Formula  System  Method  Remark  Direction-averaged initial slope dρ_H/dB of the ordinary Hall resistivity at 295 K (negative if electron-like) [×10⁻¹⁰ m³/C]
α-PdBi₂  crystal structure from r²SCAN, cell edges b, c, a in order of increasing length  PBEsol + Boltzmann transport with a constant relaxation time  the same calculation in r2SCAN missed its lab check on Hall coefficients for a constant mean free path  2.33